## rhombohedral ordered Ge₀.₅Si₀.₅CrTe₃ (No. 146), nanosheet, 2 layers
PBE+D3(BJ) results
energy of cleavage: 0.4 J m-2

## rhombohedral MoSeTe (No. 160), nanosheet, 4 layers
PBE+D3(BJ) results
energy of cleavage: 0.7 J m-2

## monoclinic ordered PtSe₁.₇₅Te₀.₂₅ (No. 8), nanosheet, 2 layers
PBE+D3(BJ) results
energy of cleavage: 0.8 J m-2

## monoclinic Ga₅InTe₆ (No. 8), nanosheet, 1 layer
SevenNet-0+D3(BJ) (machine-learned potential) results
energy of cleavage: 0.3 J m-2